First-principles data

formula & functional & remark & rate per path of hopping in the easiest direction (25 °C) [s⁻¹] & rate per path of hopping in the easiest direction (100 °C) [s⁻¹] & rate per path of hopping in the easiest direction (250 °C) [s⁻¹] & rate per path of hopping in the easiest direction (400 °C) [s⁻¹] \\
\hline
isolated Mo atom on pristine W₂N(001) (tetragonal, prototype β-Mo₂N) & transition-state theory on r²SCAN+rVV10 with rev-vdW-DF2's prefactor & this method missed its lab check on barriers; the adatom is metastable, as it's lower once it enters or rearranges the surface; the slab's magnetism may be an artefact; the surface is metastable, as it has a lower form & 6.8e-05 & 0.13 & 760 & 91000 \\
single Mo adatom on W(110) with 0.25 ML Mg substituted into the top layer & transition-state theory on RPBE with r²SCAN+rVV10's prefactor & not checked against measurements; the added element's arrangement is assumed & 1.2e-23 & 2.2e-16 & 4.1e-08 & 0.0016 \\